Calculated properties

At the DFT-r2SCAN level, interstitial helium diffusion in Al1 Ti1 in P4/mmm, #123 (at the highest saddle for diffusion in three dimensions, He next to 1 Ti and 2 Al) (remark: run without spin, though r2SCAN would give the crystal moments; rough, from a coarse k-mesh) shows a relaxation volume of 9.3 Å³.
According to r2SCAN+rVV10, the etch step *Ga + *NH + HF(g) + NH3(g) → *Ga-F + *NH-H + NH3(g) (HF splitting its H-F bond over Ga and NH, with NH3 as the proton's relay) on GaN(10-10) surface with one terminal Ga-F bond per top-layer Ga and one terminal N-H bond per top-layer N (0.99 nm² cell) (remark: the product has a lower form) has a highest occupied level of the slab (after the step, with any gaseous product gone, relative to vacuum) of -8.35 eV, a lowest unoccupied level of the slab (after the step, with any gaseous product gone, relative to vacuum) of -5.45 eV and a change in the cell's outward dipole (after the step, with any gaseous product gone, from the surface before the step) of -0.14 e Å.
According to DFT-PBEsol, polar orthorhombic (Pca21) Hf0.5Zr0.5O2 with Sn on 6.25% of the cation sites ((111) film at -2% biaxial strain, one quasi-random Hf15Zr15Sn2O64 cell, uniform polarization reversal with the polar and spacer layers swapping roles) (remark: the same calculation in r2SCAN+rVV10 missed its lab check; real films switch at far lower fields) has an intrinsic coercive field from the path's steepest slope (forward) of 10.9 MV/cm and an intrinsic coercive field from the path's steepest slope (backward) of 10.4 MV/cm.
At the B3LYP-D4/C-PCM level, the third intermediate in the aqueous cleavage of the Ge-N bond of GeF3-NH2 (a cluster model of the oxidised surface of a nitride of Ge) by HF (3 further explicit waters, etchant at 1 mol/L, associative path; at this point: adduct) shows a Ge-N distance (bond to the leaving group) of 2.007 Å, a Ge-O distance (new bond) of 1.981 Å and an angle between the new bond and the bond to the leaving group of 88 degrees.
According to rev-vdW-DF2, an ordered monolayer of the phosphonic acid C8H19O3P (R-PO(OH)2 → RPO3H* + ½ H2, R = octyl) on pristine Ni(111) (4.81 molecules per nm², 1 per cell) (remark: this kind of calculation missed its lab check) has a monolayer thickness (from the uncoated surface's top atom to the molecules', not counting H) of 12.7 Å.
According to PBEsol on HSE06 geometries, W_Hf–Si_Hf in ordered Hf0.5Zr0.5O2 in Pc, #7 (polar orthorhombic phase, Hf and Zr in alternate (001) planes, charge +1, spin 1/2, about C1 symmetry, nucleus: W with 7 O at 1.87 to 2.36 Å, part of the defect and with the most spin) (remark: transition-metal guests' couplings missed their lab check; the orbital term is left out, and may be large; the isotropic part lacks core polarization) has an axial ¹⁸³W hyperfine coupling b (A∥ = a + 2b) of -33.7 MHz.
At the binary-encounter-Bethe (BEB) theory on Hartree-Fock orbitals with an ωB97M-V threshold level, gaseous Rh(NH2) (name: amidorhodium) (remark: not checked against measurements) shows a total electron-impact ionization cross section at 8 eV of 0.0383 Å².
According to harmonic transition-state theory on optB88-vdW//rev-vdW-DF2, HI* → H* + I* on N(CH3)2-precovered Mo(110) (4.5 N(CH3)2/nm²) (1.12 nm² cell) (remark: the same calculation in rev-vdW-DF2 missed its lab check on clean surfaces' barriers; the layer rearranges into a higher form than its reference, and a lower one may exist; any barrier to entering the layer is left out; the saddle is mainly another motion than the bond's breaking) has a log10 of the reaction probability per collision from the gas (300 °C, if the layer doesn't block it) of -0.4.
According to r2SCAN+rVV10, initially bare TiN(100), after adsorbing 8.4 I per nm² (0.71 nm² cell) has a mean Bader charge before the modification (surface Ti bonded to 1 I of the added atoms) of 1.84 e, a mean Bader charge after the modification (surface Ti bonded to 1 I of the added atoms) of 1.90 e, a mean length of the intact back bonds to N before the modification (surface Ti bonded to 1 I of the added atoms) of 2.092 Å and a mean length of the intact back bonds to N after the modification (surface Ti bonded to 1 I of the added atoms) of 2.109 Å.
At the DFT-r2SCAN level, a single B atom inserted into amorphous WN (in one cell, at the most stable site, with nearby atoms N 1.45, N 1.47, W 2.34, W 2.35, W 2.35, W 2.68, W 2.71 Å away) (remark: a most stable site has a host atom moved to another place, and a lower one may have been missed; a learned potential made the glass) shows a Bader charge of B of 1.05 e, a rough partial volume of B of 0.7 Å³ and a largest displacement of a host atom (one of W) of 2.30 Å.
According to PBEsol on r2SCAN geometries, amorphous Hf41Si11N48 with one added Bi atom (relaxed from the largest voids, mean over sites) (remark: the same calculation in r2SCAN missed its lab check; a learned potential made the glass; single hops understate the barrier to diffusion) has a barrier of the easiest single hop of 1.16 eV and a solution energy at the easiest hop's saddle (against bulk Bi) of 2.76 eV.
At the DFT-HSE06 level, the point defect Sc_Y in cubic Y2O3 (in its lowest form at each charge) (remark: the supercell may bias an open shell's anisotropy; it may have changed its form; not checked against measurements) shows a transition level above the valence band top at +2% biaxial strain in the (001) plane in the most favourable orientation (+1/0) of 0.382 eV.
At the DFT-r2SCAN level, polar orthorhombic ZrO2 with Ti substituting for 12.5% of the cations ((111) film at 0% biaxial strain, one quasi-random Zr28Ti4O64 cell, uniform polarization reversal with the polar and spacer layers swapping roles) (remark: not checked against measurements) shows a switching barrier of 23.6 meV per formula unit, an energy of the reversed state relative to the start, with the dopants left in place of -2.9 meV per formula unit and a spontaneous polarization (half the charge switched along c) of 42.8 μC/cm².
At the r2SCAN+rVV10 level, the band of the bend of OH bonded to Al (the higher in wavenumber of 2 such; one mode per cell) at the reacting site before the step Al-O-H* + Hf(NMe2)4 → Al-O-Hf(NMe2)3* + HNMe2 (earlier: AlMe3 monomer binds at O-H and loses Me as CH4, then H2O replaces the grafted group's Me with OH, releasing CH4 (twice)) on α-cristobalite SiO2(101) surface with 4.9 single silanol groups per nm² (1.6 nm² cell) (remark: such values missed their lab check in r2SCAN+rVV10; less sure, as it couples to atoms that were held) shows a harmonic wavenumber of 703 cm-1.
According to PBEsol on r2SCAN+rVV10 geometries, a free-standing (-111) film of 6 cation layers cut from monoclinic (P21/c) HfO2 (with 2 H2O taken up on each face, doped with 2 Gd for Hf and 1 O vacancy per 44 Å² cell, dopants in the outermost cation layer) (remark: not checked against measurements; sensitive to the arrangement of H) has a change on doping in the vacuum-level step (face near the dopants minus far face) of -1.43 eV.
At the LAK on r2SCAN geometries level, an In atom (bonded to 6 O at 2.12 to 2.25 Å) in amorphous In-Ga-Zn oxide (In:Ga:Zn = 3:2:1) (defect-free, quenched sample 4) (remark: such values missed their lab check, which had only other elements; a learned potential made the glass) shows a quadrupole coupling C_Q of ¹¹⁵In of -133 MHz.
According to a mean-field microkinetic model on optB88-vdW//rev-vdW-DF2 (worse than guessing on published processes), thermal ALD of CoSi2 on Si-terminated CoSi2(111) from Co(CO)3(NO), then SiHCl3, then H2 (doses: 10 Pa for 2 s then 100 Pa for 10 s then 100 Pa for 10 s, with 5 s purges) (remark: this model missed its lab check; the model has no sink for the precursor's carbon, so any that stays limits growth; some by-products' volatility is assumed; saturation is unsure, as dense layers rebuild the surface; no growth of CoSi2, with solid Si3N4 favoured; that may be false, as this functional puts deposition too far uphill) has a net Co growth per cycle (200 °C) of 0.0072 atoms/nm² and a net Si growth per cycle (200 °C) of 0.015 atoms/nm².
At the harmonic transition-state theory on r2SCAN+rVV10//rev-vdW-DF2 level, the reaction Ir(hfac)(CO)2* + H* → Ir(CO)2* + Hhfac* on Ir(100) (Hhfac: hexafluoroacetylacetone (enol), hfac: hexafluoroacetylacetonate) (remark: the same calculation in rev-vdW-DF2 missed its lab check on barriers; the saddle is only one stage's, and another may be higher; the barrier may be too low, as DFT didn't follow the whole path; DFT didn't follow the whole path) shows a log10 of the forward rate constant in s⁻¹ (200 °C, per site at unit coverages) of 2.4, a log10 of the forward rate constant in s⁻¹ (300 °C, per site at unit coverages) of 4.3, a log10 of the forward rate constant in s⁻¹ (400 °C, per site at unit coverages) of 5.7 and a log10 of the backward rate constant in s⁻¹ (300 °C, per site at unit coverages) of 0.1.
According to DFT-r2SCAN, an O atom (bonded to 3 In; 2.70 Å from the defect) (the higher in shift of 2 such) at an O vacancy with one H 2.1 Å away (charge -1; as H on metal; the missing O was bonded to 3 In and 1 Zn; the metals nearest to the vacant site are In at 1.6 Å, In at 1.8 Å, Zn at 2.4 Å, In at 2.8 Å and In at 3.5 Å) in a-InGaZnO (In:Ga:Zn = 10:1:1) (remark: not checked against measurements; a learned potential made the glass; it may ionize in a larger cell; metals trap two of the electrons, and in HSE06 such forms are almost never as stable as charge +1; without the cell's charged background, about 0.2 eV higher per unit of positive charge; with the core hole its sign may differ) has an initial-state O 1s binding-energy shift (relative to its element's mean in the defect-free film) of 0.08 eV and an initial-state O 1s binding-energy shift (relative to the same atom without the defect) of 0.09 eV.
At the RPBE on rescaled r2SCAN geometries level, N bound to the C vacancy in Al1 C1 Ta2 in P63/mmc, #194 (N next to 6 Ta) (remark: not checked against measurements) shows a binding energy of interstitial N to the vacancy (positive if they attract, without zero-point energy) of 1.00 eV and a binding energy of interstitial N to the vacancy (positive if they attract, with zero-point energy from r2SCAN) of 1.01 eV.
At the rev-vdW-DF2 level, solid Lu(C5H4SiMe3)3 (C5H4SiMe3 has SMILES C[Si](C)(C)c1cc[cH-]c1) (molecular crystal, space group Pbca, 8 formula units per primitive cell) shows a density of 1.533 g/cm³, a shortest lattice constant of 8.082 Å, a middle lattice constant of 22.053 Å and a longest lattice constant of 28.533 Å.
At the DFT-HSE06 level, Re on Al's site in wurtzite AlN in P63mc (net spin 2 μB at charge +2 and 1 μB at charge +1) (remark: such values missed their lab check) shows a relaxation energy (charge +2, from the geometry of charge +1) of 0.73 eV, a Huang Rhys factor (charge +2, from the geometry of charge +1) of 20, an effective phonon energy (charge +2, along the +2/+1 configuration coordinate) of 29 meV, a relaxation energy (charge +1, from the geometry of charge +2) of 0.74 eV, a Huang Rhys factor (charge +1, from the geometry of charge +2) of 20 and an effective phonon energy (charge +1, along the +2/+1 configuration coordinate) of 30 meV.
According to PBEsol on r2SCAN geometries, interstitial titanium diffusion in N1 Ta1 in P-62m, #189 (remark: not checked against measurements; may not be converged with the cell's size) has a solution energy at the highest saddle (against bulk Ti) of 9.13 eV.
At the HISS level, a Ge vacancy near the interface of SiO2 on Si0.75Ge0.25(110) strained to Si (4.8 Å into the Si0.75Ge0.25 from interface 1, at a site bonded to 1 Ge + 3 Si) (remark: one site in one model; one charge is only metastable; a nearby site is lower; a lower state of another sort isn't counted; the same calculation in HSE06 missed its lab check) shows a transition level above valence band of Si0.75Ge0.25 (+1/0) of -0.11 eV.